First-principles data

formula	space group	method	calculated energy gap [eV]
LiMnF4	P42/mmc	r²SCAN+U	3.97
GaOCl	Cmcm	HSE06	5.41